Ti8C3N4 (space group #12) | r²SCAN | nearest neighbours (Ti–N): 2.07 Å | nearest neighbours (Ti–C): 2.12 Å
BaSrFe2O6 (space group P4/mmm) | r²SCAN | mean spins with what they induce (Fe): 3.98 μB
ZrLiRbS3 (space group #63) | r²SCAN | distance to the next valence band: 0.04 eV
C4H17N2O12P3Zn2 (space group #7) | r2SCAN+rVV10 shifted to the HSE06 gap | refractive index at long wavelengths: 1.57 | electronic permittivity: 2.47 | refractive index at 589 nm: 1.58 | birefringence at long wavelengths: 0.024 | birefringence at 589 nm: 0.025 | Abbe number: 79
C2H6AlCl3Te (space group #57) | r2SCAN+rVV10 | field gradient Vzz (Al): 1.34 ×10²¹ V/m² | field gradient's asymmetry (Al): 0.38 | quadrupole coupling size (Al): 4.73 MHz | highest NQR line (Al): 1.38 MHz | field gradient Vzz (C): 2.89 ×10²¹ V/m² | field gradient's asymmetry (C): 0.08
Nb3V2W4 (space group P-3m1) | r²SCAN | electrons per atom (filled shells, Nb 4d): 4.3 | band centre from the Fermi level (filled shells, Nb 4d): -2.12 eV | electrons per atom (filled shells, V 3d): 3.8 | band centre from the Fermi level (filled shells, V 3d): -1.46 eV | electrons per atom (filled shells, W 5d): 5.0 | band centre from the Fermi level (filled shells, W 5d): -2.06 eV
BGGS (space group #15) | r2SCAN+rVV10 | electron mass (at 17° from a): 0.69 m_e | electron mass (at 17° from the normal to the ab plane): 0.85 m_e | electron mass (along b): 1.8 m_e
PaLi5Se5 (space group #12) | HSE06 | calculated band gap: 2.44 eV